Simulation summary

Formula	Space group	System	Theory	Remark	Result
Si	-	lithium interstitial, energetically preferred configuration in each charge state	r2SCAN	-	relaxation volume (charge +1, Fermi level at the valence band top) 6.4 Å³; relaxation volume (charge +1, Fermi level at the conduction band bottom) 3.6 Å³; slope of the formation energy with tensile biaxial strain in the (001) plane (charge +1, Fermi level at the valence band top) -49 meV/%; slope of the formation energy with tensile strain under uniaxial stress along [110] (charge +1, Fermi level at the valence band top) -23 meV/%
zinc-blende GaAs	F-43m	P on Ga's site, in its lowest form at each charge	r2SCAN	-	relaxation volume (charge +1, Fermi level at the valence band top) 3.6 Å³; relaxation volume (charge +1, Fermi level at the conduction band bottom) 21.4 Å³; slope of the formation energy with tensile biaxial strain in the (001) plane (charge +1, Fermi level at the valence band top) -19 meV/%; slope of the formation energy with tensile strain under uniaxial stress along [110] (charge +1, Fermi level at the valence band top) -9 meV/%
InGaZnO4	P2/m, no. 10	gallium vacancy defect paired with a tungsten dopant on an indium site, cation-ordered cell, minimum-energy defect configuration for every charge state	DD-r2SCAN	not checked against measurements	relaxation volume (charge +2, Fermi level at the valence band top) 5.2 Å³; relaxation volume (charge +2, Fermi level at the conduction band bottom) 12.6 Å³
Mo5Si3	I4/mcm	off-center Cl on Mo's site, the 16k Mo site	r2SCAN	-	relaxation volume (192-site supercell) 7.1 Å³; distance from the defect atom to the nearest Mo atom 2.29 Å; displacement of the Cl defect atom from the center of its site 0.76 Å; Bader charge of the Cl defect atom -0.71 e